DFT results

gaseous Rh(O2CH), name: (formato)rhodium by B2GP-PLYP-D3(BJ)//ωB97X-D3(BJ) (remark: not checked against measurements; a ground state's spin is unsure) => adiabatic electron affinity 1.08 eV, anion vertical detachment energy 1.40 eV